DFT results

Task: estimate the r²SCAN+rVV10 result for an isolated Pt adatom on the clean p(2×2) buckled-dimer Ge(100) surface (with any surface reaction taken into account) (remark: this method missed its lab check; it reacts with the surface, and a lower structure may well be missing).
Answer: adatom adsorption energy vs. free atom, sign chosen so that positive means bound 5.93 eV

Task: estimate the rev-vdW-DF2 result for a single Co adatom on bare wurtzite ZnO(10-10) (unreacted with the surface) (remark: the same calculation in r2SCAN+rVV10 missed its lab check).
Answer: adatom adsorption energy vs. free atom, sign chosen so that positive means bound 2.58 eV